Calculated properties

* single zirconium atom on free-standing graphene with a four-atom vacancy centred on one C with its three neighbours, its 6 edge atoms each bonded to one H: rev-vdW-DF2 on r²SCAN+rVV10 geometries (remark: the same calculation in r2SCAN+rVV10 missed its lab check) binding energy at the most stable site, relative to the free atom (positive = bound) 4.13 eV, transition-state energy for penetration relative to the free atom -3.77 eV, energy change from an adatom on the pristine sheet to the most stable site -1.97 eV, transition-state energy for passing through the sheet, relative to an adatom on the pristine sheet -1.62 eV
* ordered Hf0.5Zr0.5O2 (P21), interstitial Mg, chemically ordered alloy: DFT (r2SCAN) magnesium Bader net charge at a total defect charge of +2 1.72 e, magnesium Bader net charge at a total defect charge of 0 1.70 e
* SiMe3F adsorbed on bare W(110), coverage 0.88 per nm², intact: r²SCAN+rVV10 net Bader charge of the adsorbate -0.06 e, work function change upon adsorption -1.07 eV
* monoclinic (P21/c) ZrO2 with Ca on 3.12% of the cation sites and Ta on 6.25% of the cation sites, stress-free, one quasi-random Zr29Ta2CaO64 cell: DFT (LDA) (remark: not checked against measurements) mean optical dielectric constant 5.32
* amorphous Al2O3 with 7.2 OH per nm², reaction [C2H2N3]* + Mo(CO)6 → [C2H2N3]Mo(CO)5* + CO at a full inhibitor layer of 1,2,4-triazole (bound by triazole + OH* → C2H2N3* + H2O; 2.7 per nm²), less one molecule per cell,, 1.11 nm² cell: rev-vdW-DF2//r²SCAN+rVV10 (remark: not checked against measurements; an unconfirmed saddle; one patch of a glass that a learned potential made; the slab has a lower form) transition-state energy relative to the separated reactants 0.91 eV, transition-state energy relative to the adsorbed state 1.38 eV
* Te(tBu)2 adsorbed on bare Cu(111), associative (non-dissociative) adsorption at 0.67 nm⁻²: vdW-DF2 d_min(Te_ads-Cu_surf) 2.86 angstrom
* H_O (one H on an O site) in amorphous Ga2O3, H sitting 1.54 Å from the Ga it is bonded to, first O neighbour of H at 2.81 Å, defect in the +1 charge state: DFT (r2SCAN) (remark: a learned potential made the glass; this method's wavenumbers just missed their lab check) highest-frequency H vibrational mode (harmonic) 1995 cm⁻¹, Bader charge of H -0.37 e
* gas-phase dissociative electron attachment e⁻ + GaMe2(OAc) → GaMe(OAc)⁻ + CH3: PBE0-D3(BJ)//ωB97X-D3(BJ) (remark: not checked against measurements) thermochemical reaction threshold ΔE(0 K) 1.83 eV
* reaction CoCp(CO)2(g) + 2 SiH3CH3(g) → CoSi2(s) + 7/2 C2H2(g) + 2 CO(g) + 5 H2(g): ωB97M(2) with measured sublimation enthalpies and rev-vdW-DF2's formation energy of the solid (remark: the same calculation in ωB97M-V missed its lab check) heat of reaction at 298 K (ΔH) 9.55 eV
* isolated Mo adatom on Mo(110) with in-surface Mn at a concentration of 1/4 ML: transition-state theory on PBEsol (remark: not checked against measurements; the added element's arrangement is assumed; the prefactor is assumed, and may be tenfold off) Γex per path for adatom exchange with a surface atom at 25 °C 4.8e-10 s⁻¹, Γex per path for adatom exchange with a surface atom at 100 °C 1.1e-05 s⁻¹, Γex per path for adatom exchange with a surface atom at 250 °C 1.0 s⁻¹, Γex per path for adatom exchange with a surface atom at 400 °C 570 s⁻¹
* gas-phase dissociative electron attachment e⁻ + Cu(NEt2) → Cu + NEt2⁻: ωB97M-V//ωB97X-D3(BJ) (remark: not checked against measurements) thermochemical reaction threshold ΔE(0 K) 1.31 eV
* elementary step MoF2(ads) + H(ads) → MoF(ads) + HF(ads) on the Si-terminated (110) surface of Mo3Si: harmonic transition-state theory on r²SCAN+rVV10//rev-vdW-DF2 (remark: the same calculation in rev-vdW-DF2 missed its lab check on barriers; the saddle is only one stage's, and another may be higher; DFT didn't follow the whole path) common logarithm of the rate constant of the forward reaction in s⁻¹ per site, at 200 °C and unit coverages -0.3, common logarithm of the rate constant of the forward reaction in s⁻¹ per site, at 300 °C and unit coverages 2.1, common logarithm of the rate constant of the forward reaction in s⁻¹ per site, at 400 °C and unit coverages 3.8, log10 of the reverse rate constant in s⁻¹ at 300 °C, per site at unit coverages 6.0
* Al(111)/wz-Al0.67Sc0.33N(0001)/Al(111) heterostructure under short-circuit conditions, 8 cation planes thick, ordered alloy with zigzag chains of the rarer cation, fcc Al strained to fit the film, abrupt single-domain model, with 1/3 N removed for each outermost cation at its top interface, polarized away from the top interface, planes counted from the interface that the polarization points away from: r²SCAN+rVV10 (remark: not checked against measurements) mean QTAIM charge of the cations in cation plane 1 1.74 e, mean QTAIM charge of the cations in cation plane 2 2.21 e, mean QTAIM charge of the cations in cation plane 3 2.23 e, mean QTAIM charge of the cations in cation plane 4 2.23 e, mean QTAIM charge of the cations in cation plane 5 2.23 e, mean QTAIM charge of the cations in cation plane 6 2.23 e
* process Ge2H6(g) + e⁻ → GeH2(GeH3)(g) + H⁺(g) + 2e⁻: ωB97M-V//ωB97X-D3(BJ) (remark: not checked against measurements) thermochemical reaction threshold ΔE(0 K) 16.91 eV
* encounter complex in the gas-phase addition reaction of WO2Cl2 with N2H4 yielding WO(NH2NH)(OH)Cl2, singlet spin state: ωB97X-D3(BJ) length of the H–N bond that is cleaved in the reaction 1.02 angstrom, MBO of the H–N bond that breaks in the reaction 0.98, r(W–N) for the bond made in the reaction 2.25 angstrom, MBO(W–N) for the bond formed during the reaction 0.53, r(H–O) for the bond made in the reaction 2.49 angstrom, MBO(H–O) for the bond formed during the reaction 0.00
* H2O adsorbed on Ir(111) with an F precoverage of 13.6 nm⁻², periodic surface cell of 1.03 square nanometres: r²SCAN+rVV10//rev-vdW-DF2 (remark: the same calculation in rev-vdW-DF2 missed its lab check on clean surfaces) E_ads (negative if bound) -2.32 eV, change in E_ads with respect to the pristine surface (positive = less strongly bound) -1.62 eV